{"compound": "double perovskite WCoCa2O6", "method": "r2SCAN+U", "stiffness matrix element C11 [GPa]": 245, "stiffness matrix element C12 [GPa]": 109, "stiffness matrix element C13 [GPa]": 107, "stiffness matrix element C22 [GPa]": 252, "stiffness matrix element C23 [GPa]": 114, "stiffness matrix element C33 [GPa]": 243}
{"compound": "C15 Ir2Ho", "method": "r²SCAN", "stiffness matrix element C11 [GPa]": 316, "stiffness matrix element C12 [GPa]": 171, "stiffness matrix element C44 [GPa]": 112}
{"compound": "Bi2Sr4S", "space_group": "Cmce, #64", "method": "r2SCAN+rVV10", "stiffness matrix element C44 [GPa]": 17.8, "stiffness matrix element C55 [GPa]": 31.0, "stiffness matrix element C66 [GPa]": 15.5}
{"compound": "ZnYPO", "space_group": "R-3m, #166", "method": "r²SCAN", "stiffness matrix element C11 [GPa]": 203, "stiffness matrix element C12 [GPa]": 75.8, "stiffness matrix element C13 [GPa]": 56.3, "stiffness matrix element C33 [GPa]": 194, "stiffness matrix element C44 [GPa]": 55.4, "stiffness matrix element C14 [GPa]": -5.4}
{"compound": "GaSc6As2S3", "space_group": "C2/m, #12", "method": "r²SCAN", "stiffness matrix element C11 [GPa]": 192, "stiffness matrix element C12 [GPa]": 37.7, "stiffness matrix element C13 [GPa]": 35.9, "stiffness matrix element C22 [GPa]": 160, "stiffness matrix element C23 [GPa]": 75.9, "stiffness matrix element C33 [GPa]": 165}
{"compound": "FeMgCuLaO6", "space_group": "Pc, #7", "method": "r2SCAN+U", "stiffness matrix element C46 [GPa]": -17.2}
{"compound": "CuPS3", "space_group": "P42/mnm", "method": "r²SCAN", "stiffness matrix element C11 [GPa]": 38.3, "stiffness matrix element C12 [GPa]": 16.6, "stiffness matrix element C13 [GPa]": 30.3, "stiffness matrix element C33 [GPa]": 91.8, "stiffness matrix element C44 [GPa]": 16.0, "stiffness matrix element C66 [GPa]": 19.6}
{"compound": "La2ScIn2", "space_group": "C2/m", "method": "r²SCAN", "stiffness matrix element C44 [GPa]": 36.5, "stiffness matrix element C55 [GPa]": 22.7, "stiffness matrix element C66 [GPa]": 35.6, "stiffness matrix element C15 [GPa]": -4.1, "stiffness matrix element C25 [GPa]": 2.1, "stiffness matrix element C35 [GPa]": 0.3}
{"compound": "Mo3W6Nb2", "space_group": "C2/m, #12", "method": "r²SCAN", "stiffness matrix element C44 [GPa]": 142, "stiffness matrix element C55 [GPa]": 140, "stiffness matrix element C66 [GPa]": 126, "stiffness matrix element C15 [GPa]": 21.5, "stiffness matrix element C25 [GPa]": -22.4, "stiffness matrix element C35 [GPa]": 5.2}
{"compound": "YNi(SO4)(OH)3", "space_group": "Pnma", "method": "r2SCAN+U", "stiffness matrix element C44 [GPa]": 34.7, "stiffness matrix element C55 [GPa]": 45.6, "stiffness matrix element C66 [GPa]": 47.9}
{"compound": "AlZnCa", "space_group": "C2/m, #12", "method": "r²SCAN", "stiffness matrix element C44 [GPa]": 42.0, "stiffness matrix element C55 [GPa]": 31.8, "stiffness matrix element C66 [GPa]": 43.8, "stiffness matrix element C15 [GPa]": -1.1, "stiffness matrix element C25 [GPa]": 9.3, "stiffness matrix element C35 [GPa]": -4.0}
{"compound": "Mg(VO)2(PO4)2·4H2O", "space_group": "I4/m, #87", "method": "r2SCAN+U", "stiffness matrix element C16 [GPa]": 0.7}
{"compound": "InHfSc2C", "space_group": "P4/mmm, #123", "method": "r²SCAN", "stiffness matrix element C11 [GPa]": 246, "stiffness matrix element C12 [GPa]": 45.4, "stiffness matrix element C13 [GPa]": 50.1, "stiffness matrix element C33 [GPa]": 302, "stiffness matrix element C44 [GPa]": 91.0, "stiffness matrix element C66 [GPa]": 86.9}
{"compound": "PtLaGe3", "space_group": "I4mm, #107", "method": "r²SCAN", "stiffness matrix element C11 [GPa]": 157, "stiffness matrix element C12 [GPa]": 84.3, "stiffness matrix element C13 [GPa]": 75.5, "stiffness matrix element C33 [GPa]": 159, "stiffness matrix element C44 [GPa]": 44.7, "stiffness matrix element C66 [GPa]": 46.2}
{"compound": "In2AgAsS2", "space_group": "I-4m2, #119", "method": "r2SCAN+rVV10", "stiffness matrix element C11 [GPa]": 97.4, "stiffness matrix element C12 [GPa]": 35.9, "stiffness matrix element C13 [GPa]": 52.7, "stiffness matrix element C33 [GPa]": 73.6, "stiffness matrix element C44 [GPa]": 19.9, "stiffness matrix element C66 [GPa]": 10.8}
{"compound": "CaAl2Si2", "space_group": "P63/mmc", "method": "r²SCAN", "stiffness matrix element C11 [GPa]": 138, "stiffness matrix element C12 [GPa]": 44.2, "stiffness matrix element C13 [GPa]": 34.9, "stiffness matrix element C33 [GPa]": 94.9, "stiffness matrix element C44 [GPa]": 27.0}
{"compound": "TiLu2O5", "space_group": "C2/c, #15", "method": "r²SCAN", "stiffness matrix element C11 [GPa]": 306, "stiffness matrix element C12 [GPa]": 138, "stiffness matrix element C13 [GPa]": 128, "stiffness matrix element C22 [GPa]": 282, "stiffness matrix element C23 [GPa]": 78.6, "stiffness matrix element C33 [GPa]": 227}
{"compound": "IrY2Si", "space_group": "P21/m, #11", "method": "r²SCAN", "stiffness matrix element C44 [GPa]": 33.5, "stiffness matrix element C55 [GPa]": 30.1, "stiffness matrix element C66 [GPa]": 44.9, "stiffness matrix element C15 [GPa]": 8.0, "stiffness matrix element C25 [GPa]": -8.4, "stiffness matrix element C35 [GPa]": -7.7}
{"compound": "Au6GaSn", "space_group": "R-3", "method": "r²SCAN", "stiffness matrix element C15 [GPa]": -2.1}
{"compound": "ErIrGe", "space_group": "Pnma", "method": "r²SCAN", "stiffness matrix element C44 [GPa]": 91.3, "stiffness matrix element C55 [GPa]": 77.3, "stiffness matrix element C66 [GPa]": 77.6}
{"compound": "SnGaLaGe", "space_group": "Pmmm, #47", "method": "r²SCAN", "stiffness matrix element C11 [GPa]": 109, "stiffness matrix element C12 [GPa]": 39.8, "stiffness matrix element C13 [GPa]": 41.2, "stiffness matrix element C22 [GPa]": 108, "stiffness matrix element C23 [GPa]": 50.0, "stiffness matrix element C33 [GPa]": 103}
{"compound": "NaYPO4F", "space_group": "C2/m, #12", "method": "r²SCAN", "stiffness matrix element C44 [GPa]": 47.2, "stiffness matrix element C55 [GPa]": 74.1, "stiffness matrix element C66 [GPa]": 28.4, "stiffness matrix element C15 [GPa]": 5.2, "stiffness matrix element C25 [GPa]": -14.1, "stiffness matrix element C35 [GPa]": 4.0}
{"compound": "Ti2MnSe6", "space_group": "C2/m, #12", "method": "r2SCAN+rVV10", "stiffness matrix element C11 [GPa]": 35.5, "stiffness matrix element C12 [GPa]": 20.4, "stiffness matrix element C13 [GPa]": 24.4, "stiffness matrix element C22 [GPa]": 112, "stiffness matrix element C23 [GPa]": 21.3, "stiffness matrix element C33 [GPa]": 87.7}
{"compound": "AlNi2Gd2", "space_group": "Immm, #71", "method": "r²SCAN", "stiffness matrix element C44 [GPa]": 23.4, "stiffness matrix element C55 [GPa]": 32.2, "stiffness matrix element C66 [GPa]": 50.3}
{"compound": "B-type Lu2O3", "method": "r²SCAN", "stiffness matrix element C11 [GPa]": 229, "stiffness matrix element C12 [GPa]": 137, "stiffness matrix element C13 [GPa]": 107, "stiffness matrix element C22 [GPa]": 304, "stiffness matrix element C23 [GPa]": 99.4, "stiffness matrix element C33 [GPa]": 338}
{"compound": "Ga3ZnY4", "space_group": "Imm2, #44", "method": "r²SCAN", "stiffness matrix element C44 [GPa]": 49.9, "stiffness matrix element C55 [GPa]": 41.0, "stiffness matrix element C66 [GPa]": 71.2}
{"compound": "TiSrGeO5", "space_group": "C2/c, #15", "method": "r²SCAN", "stiffness matrix element C11 [GPa]": 200, "stiffness matrix element C12 [GPa]": 71.3, "stiffness matrix element C13 [GPa]": 67.6, "stiffness matrix element C22 [GPa]": 275, "stiffness matrix element C23 [GPa]": 86.1, "stiffness matrix element C33 [GPa]": 246}
{"compound": "PdNi2F8", "space_group": "C2/m, #12", "method": "r2SCAN+U", "stiffness matrix element C46 [GPa]": -4.6}
{"compound": "AuCo2Sc4", "space_group": "R-3m, #166", "method": "r²SCAN", "stiffness matrix element C11 [GPa]": 133, "stiffness matrix element C12 [GPa]": 63.9, "stiffness matrix element C13 [GPa]": 56.5, "stiffness matrix element C33 [GPa]": 127, "stiffness matrix element C44 [GPa]": 54.5, "stiffness matrix element C14 [GPa]": 14.9}
{"compound": "ThSi2", "space_group": "I41/amd", "method": "r²SCAN", "stiffness matrix element C11 [GPa]": 163, "stiffness matrix element C12 [GPa]": 85.6, "stiffness matrix element C13 [GPa]": 87.4, "stiffness matrix element C33 [GPa]": 153, "stiffness matrix element C44 [GPa]": 42.2, "stiffness matrix element C66 [GPa]": 76.7}
{"compound": "In2IrLaTe", "space_group": "P4/mmm, #123", "method": "r2SCAN+rVV10", "stiffness matrix element C11 [GPa]": 186, "stiffness matrix element C12 [GPa]": 21.7, "stiffness matrix element C13 [GPa]": 30.3, "stiffness matrix element C33 [GPa]": 142, "stiffness matrix element C44 [GPa]": 19.6, "stiffness matrix element C66 [GPa]": 23.7}
{"compound": "Y4MgSe7", "space_group": "Cm", "method": "r2SCAN+rVV10", "stiffness matrix element C11 [GPa]": 107, "stiffness matrix element C12 [GPa]": 38.7, "stiffness matrix element C13 [GPa]": 48.7, "stiffness matrix element C22 [GPa]": 136, "stiffness matrix element C23 [GPa]": 40.5, "stiffness matrix element C33 [GPa]": 110}